Computed values

Al5PtTi (#123); vdW-DF-cx; DOS within ~0.4 eV of EF 0.493 states/eV per atom
damiaoite (In2Pt), Ru at the Pt position (Ru(Pt)), on 1 of 8 sublattice sites; DFT-HSE06; DOS within ~0.4 eV of EF 0.356 states/eV per atom
CrCu4Se4 (#121), neutral Cr vacancy defect (Vac(Cr)), simulation box of 36 atoms; DFT-r2SCAN; DOS within ~0.4 eV of EF 0.540 states/eV per atom; spin polarization near the Fermi level 35.90 %; total spin magnetic moment of the cell 5.43 μ_B; largest atomic spin magnetic moment 2.918 μ_B
V3MnIr4 (Cmmm), Ag substituting for Ir (site 2 of 2), 1 in 16; r²SCAN+rVV10 (remark: doubtful); DOS within ~0.4 eV of EF 0.798 states/eV per atom; spin polarization near the Fermi level -12.18 %; total spin magnetic moment of the cell 8.009 μ_B; largest atomic spin magnetic moment 3.451 μ_B
RuSnPb (Ima2); DFT (LDA); DOS within ~0.4 eV of EF 0.782 states/eV per atom
Al3Au8 (#167), Si at the Al position (Si(Al)) (site 3 of 3), on 1 of 12 sublattice sites; optPBE-vdW; DOS within ~0.4 eV of EF 0.212 states/eV per atom
GaZnAg6 (#123), neutral native Zn interstitial (Zn(i)), simulation box of 32 atoms; SOGGA; DOS within ~0.4 eV of EF 0.285 states/eV per atom
CoZr6Si2 (#157), Zn at the Co position (Zn(Co)), on 1 of 6 sublattice sites; r²SCAN+rVV10; DOS within ~0.4 eV of EF 0.962 states/eV per atom